compound & space group & system & method & remark & result \\
\hline
zinc-blende CdTe & F-43m & Na on Cd's site next to interstitial H, charge 0, atom: Na with 6 Te at 2.98 to 3.62 Å and 3 Cd at 3.28 Å, part of the defect & DFT-r2SCAN & - & ground-state partial charge on sodium from Bader analysis 0.83 e \\
molybdenum monocarbide (MoC) & No. 187 & sodium diffusion via vacancies, substituting for Mo, as a complex with a vacant Mo site & DFT-r2SCAN & - & Bader charge of Na in the lowest-energy configuration 0.78 e; Na magnetic moment in the lowest-energy configuration 0 μB; relaxation volume in the lowest-energy state -1.7 Å3; nearest sodium-carbon separation in the lowest-energy state 2.40 Å; nearest sodium-molybdenum separation in the lowest-energy state 2.66 Å \\
ZrC & Fm-3m & Na migration by the interstitial mechanism & DFT-r2SCAN & - & Bader charge of Na in the lowest-energy configuration 0.70 e; Na magnetic moment in the lowest-energy configuration 0 μB; relaxation volume in the lowest-energy state 16.3 Å3; nearest sodium-carbon separation in the lowest-energy state 2.16 Å; nearest sodium-zirconium separation in the lowest-energy state 2.31 Å \\
Na atom inserted into amorphous GeSe & - & charge state +1, ground-state site in each structural model, averaged over models & DFT-r2SCAN & a learned potential made the glass & QTAIM charge of Na 0.85 e; total magnetic moment 0.0 μB \\
an extra Na atom in amorphous Ta4N & - & relaxed from the largest voids, mean over sites & DFT-r2SCAN & a learned potential made the glass & net Bader charge on Na in the relaxed resting position 0.70 e; V$_{Bader}$(Na) at the energy minimum 6.7 Å3; local magnetic moment of Na in the relaxed position 0 μB; shortest Na–X distance (X = any atom), relaxed geometry 2.47 Å \\
substitutional sodium on an tungsten site in a-Ni$_{55}$W$_{45}$ & - & mean of the per-site values & DFT-r2SCAN & a learned potential made the glass & QTAIM charge of Na 0.74 e; atomic volume of Na from Bader analysis 6.8 Å3; Na magnetic moment 0 μB; distance between Na and the closest atom 2.57 Å \\